formula, symmetry, system, theory, remark, surface energy σ [J m-2]
CoRhScSi2(100) slab, I-4m2, 3.8 Å film, optPBE-vdW, doubtful: it includes the strain energy of another functional's geometry, 2.0
Ni5Sc4Ca(110) slab, P4/mmm, 9.0 Å film, PBEsol, -, 1.3
SnSe(100) slab, I4/m, 11.4 Å film, r2SCAN+rVV10, doubtful: it includes the strain energy of another functional's geometry, 0.1
Ga2Zn3Mg3(110) slab, Cmcm, 7.7 Å film, PBEsol, "doubtful: the cell, or its vacuum, may be too small for this result", 0.8
RuPt8, I4/mmm, "(110) surface, 11.7 Å film", vdW-DF-cx, doubtful: it includes the strain energy of another functional's geometry, 2.4
Ca2AgIn, Pmma, "(100) surface, 10.5 Å film", r2SCAN, doubtful: it includes the strain energy of another functional's geometry, 0.6
HgCsBrI2(110) slab, P2_1/m, 10.2 Å film, HSE06, -, 0.0
SnZr3(111) slab, Pm-3m, 10.2 Å film, PET-OMAD-S (machine-learned potential), -, 1.5